At the HSE06 on r2SCAN geometries level, an In atom (neighbours O at 2.07, 2.11, 2.13 and 2.24 Å; nearest metal Ga at 2.81 Å; 2.77 Å from the defect) with the most spin in its sphere at an O vacancy holding one H (charge 0; as H on metal; the missing O was bonded to 3 In and 1 Ga; nearest metals Ga at 1.8 Å, In at 2.2 Å, In at 2.4 Å, In at 2.8 Å and Ga at 3.0 Å) in a-In-Ga-O (cation ratio In:Ga = 1:2) (remark: a learned potential made the glass; this form is never the stable one in HSE06) shows an integrated s spin density within the atom's PAW sphere of 0.095 electrons, a p-orbital spin population in the atom's PAW sphere of 0.061 electrons and a d-projected spin population within the atomic PAW sphere of 0.016 electrons.